First-principles data

DFT-r2SCAN run on (10-11)-oriented Zr5CoSb3 surface (space group No. 193), top layer Sb, then Zr finished: work function Φ = 3.84 eV
DFT-r2SCAN run on (110)-oriented stannite Cu2CdGeSe4 surface, top layer CdGeSe2, then Se finished: work function Φ = 5.27 eV
DFT-r2SCAN run on L12 ScAl3 (space group Pm-3m), (111) surface, ending in ScAl3 over ScAl3 finished: work function Φ = 4.37 eV
DFT-r2SCAN run on (001)-oriented Ho2Au2Sn surface (space group No. 136), top layer Au, then Sn finished: work function Φ = 4.39 eV
DFT-r2SCAN run on Ba2InIrO6 (space group Fm-3m), (111) surface, ending in half a plane of In over BaO3 finished: work function Φ = 4.23 eV
DFT-r2SCAN run on (100)-oriented CaSn3 surface (space group No. 221), top layer 2 Sn, then CaSn finished: work function Φ = 4.39 eV
DFT-r2SCAN run on Nb3Ir (space group Pm-3n), (100) surface, ending in half a plane of Nb over Nb2Ir finished: work function Φ = 4.10 eV
DFT-r2SCAN run on (0001)-oriented LaAu2 surface (space group No. 191), top layer half a plane of Au, then La finished: work function Φ = 3.89 eV